Calculations on an ultrathin sheet of molybdenum diselenide with SCAN yield an electron affinity of 4.0 eV.

Calculations on a sheet of SbInSe2Te (+2% biaxial strain in its plane) with HSE06@PBE yield an electron affinity of 4.9 eV.

With GGA-PBE, we obtain for an ultrathin sheet of W2MoS6 (+1% biaxial strain in its plane) an electron affinity of 4.3 eV.

Calculations on an ultrathin sheet of ordered MgI0.5Br1.5 with PBE0@PBE (remark: doubtful) yield an electron affinity of 2.5 eV.

With LAK, we obtain for an ultrathin sheet of ordered Sb2Se1.5Te1.5 (remark: doubtful) an electron affinity of 4.0 eV.

Calculations on an ultrathin sheet of ScSbSe3 with HSEsol (remark: doubtful) yield an electron affinity of 5.1 eV.

With HSE06 hybrid DFT, we obtain for an ultrathin sheet of ordered Sn3Mg0.5Zn0.5O4 (+1% biaxial strain in its plane) (remark: doubtful) an electron affinity of 1.9 eV.

With GGA-PBEsol, we obtain for an ultrathin sheet of B2PN (-3% biaxial strain in its plane) an electron affinity of 3.1 eV.